Calculated properties

| Crystal | Space group | Method | Result | lab value |
|---|---|---|---|---|
| V4ZnGa3 | P-4m2 | DFT (PBEsol) | mass density 7.32 g/cc; energy above the convex hull of competing phases 72 meV per atom; DOS at EF 0.93 per eV per atom | - |
| TiNi6Si | P4/mmm | OFR2 | mass density 8.21 g/cc; DOS at EF 0.32 per eV per atom | - |
| Cu5C2S | P3 | DFT (r2SCAN) | mass density 6.15 g/cc; energy above the convex hull of competing phases 76 meV per atom; cohesive energy 4.71 eV per atom; DOS at EF 0.18 per eV per atom | - |
| NiSi2Sb | P21/m | r2SCAN+rVV10 | mass density 5.54 g/cc; energy above the convex hull of competing phases 48 meV per atom; cohesive energy 4.56 eV per atom; DOS at EF 0.26 per eV per atom | - |
| Cu2IrO4 | P-1 | DFT (r2SCAN) | mass density 8.86 g/cc; energy above the convex hull of competing phases 47 meV per atom; cohesive energy 4.55 eV per atom; DOS at EF 0.23 per eV per atom | - |
| RuSnSi2As5 | P-1 | r2SCAN+rVV10 | mass density 5.42 g/cc; energy above the convex hull of competing phases 175 meV per atom; cohesive energy 3.96 eV per atom | - |
| Mg3TiO5 | Cmcm | DFT (r2SCAN) | mass density 3.59 g/cc; energy above the convex hull of competing phases 23 meV per atom; cohesive energy 5.77 eV per atom | - |
| Gd2SnO4 | C2/c | r2SCAN+rVV10 | mass density 7.37 g/cc; energy above the convex hull of competing phases 34 meV per atom; cohesive energy 6.47 eV per atom | - |
| Zn3In2N4 | P63/mmc | DFT (r2SCAN) | mass density 6.59 g/cc; energy above the convex hull of competing phases 63 meV per atom; cohesive energy 3.15 eV per atom; DOS at EF 0.00 per eV per atom | - |
| SnMoO4(TeO3) | P1 | DFT (r2SCAN) | mass density 4.23 g/cc; cohesive energy 4.77 eV per atom | - |
| MnP-type IrSi | Pnma | DFT (r2SCAN) | mass density 12.95 g/cc; cohesive energy 6.63 eV per atom; DOS at EF 0.349 per eV per atom | density 13.1 g/cm³ |
| Nb4VN5 | P63/mmc | DFT (r2SCAN) | mass density 7.80 g/cc; energy above the convex hull of competing phases 28 meV per atom; cohesive energy 6.75 eV per atom; DOS at EF 0.23 per eV per atom | - |